Crystal & Space group & System & Functional & Result & expt. \\
\hline
Fe2Pd6B & Fm-3m & double counting: fixed, bands: r2scan, kelvin: 600 & r2SCAN+DMFT at 600 K with a fixed double counting, paramagnetic & paramagnetic DMFT band gap 0.0 eV; largest PM-state long-lived site magnetic moment along one axis calculated with DMFT 2.99 Bohr magnetons; maximum instantaneous local moment along a single axis (DMFT) 3.07 Bohr magnetons & - \\
CuB2O4 & I41/amd & - & r2SCAN+U & density 3.48 g/cc; energy above the lowest-energy combination of other phases 139 meV/atom & CuB2O4 (tetragonal, I-42d): density = 3.859 g/cm³ \\
NaBiTc2O6 & R32 & - & SCAN & ΔEf -1.59 eV per atom & - \\
LiI & Fm-3m & - & G₀W₀@r2SCAN, before the exciton & computed G₀W₀ quasiparticle gap (excitonic effects neglected) 6.44 eV & - \\
MnAu2Sn3 & P3m1 & - & r2SCAN meta-GGA & ΔEf -0.12 eV per atom & - \\
CrSn & R3 & - & r2SCAN meta-GGA & computed bandgap 0.00 eV & - \\
GaNbTe3 & P4/nmm & - & r2SCAN+rVV10 & ΔEf -0.24 eV per atom & - \\
MoO2 & I41/amd & - & r2SCAN+U & maximum magnetic moment on an individual atom 1.25 Bohr magnetons; spontaneous magnetization 0.60 T; magnitude of the spin polarization at the Fermi level 100 % & - \\
Fe21Ga7O40 & P-1 & - & r2SCAN+U & ΔEf -1.77 eV per atom & - \\
CuCo2Se3 & R3m & - & r2SCAN+rVV10 & computed bandgap 0.30 eV & - \\
TiMnOsAl(110) surface & F-43m & - & r2SCAN+rVV10 & vacuum work function 4.62 eV & - \\
LaMnF6 & P21/m & - & r2SCAN+U & lowest energy among non-FM spin configurations, referenced to FM -3 meV per magnetic atom & - \\
VWN3 & P3m1 & - & r2SCAN meta-GGA & ΔEf -0.68 eV per atom & - \\
ordered PdSe0.5S0.5 & Pmc21 & spin-paired calculation & r2SCAN+rVV10 & density 7.28 g/cc; cohesive energy per atom 4.07 eV per atom & - \\
TaAs & I41md & - & HSE06 with spin-orbit coupling & abs(E_node − EF) for the nearest Weyl or Dirac node (HSE06) 0.01 eV; HSE06 separation of the Weyl nodes closest to the Fermi level 0.056 Å⁻¹; smallest band gap on a k-space sphere around the Weyl or Dirac node closest to the Fermi level (HSE06) 0.038 eV; log₁₀ of the HSE06 free-electron density n (cm⁻³) at 300 K 19.5 & - \\
PrH3(11-1) surface & C2/m & - & DFT (PBEsol) & surface energy 0.71 J/m^2 & - \\